Pd<sub>18</sub>P<sub>23</sub>S<sub>13</sub>(001) [No. 1] / PET-MAD, on structures that it relaxed and DFT didn't (remark: on the second side of (001), next to S) / energy barrier for dissociating gaseous H<sub>2</sub> on the surface from a machine learning force field (MLFF), with structures optimised by the same model: 1.32 eV / energy of the H<sub>2</sub> dissociation transition state, optimised and evaluated with a machine-learned interatomic potential: 1.32 eV / H<sub>2</sub> dissociation final-state energy E<sub>FS</sub> (adjacent fragments, ML potential energies and geometries): 0.20 eV
Ga<sub>18</sub>GdB<sub>5</sub>N<sub>24</sub> [No. 1] / DFT (r2SCAN) / decomposition energy (negative if stable): 218 meV atom⁻¹ / atomization energy per atom: 4.82 eV/atom
PtSr<sub>4</sub>BO<sub>3</sub>N(110) [No. 129] / r2SCAN+rVV10 / surface energy: 0.83 J m-2
Ba<sub>2</sub>RbAsO [No. 62] / r2SCAN+rVV10 / density: 5.02 g/cm^3 / decomposition energy (negative if stable): 65 meV atom⁻¹ / atomization energy per atom: 3.90 eV/atom